Calculated properties

Pd₃Ag (space group Pm-3m) by PBEsol => theoretical bandgap 0.00 eV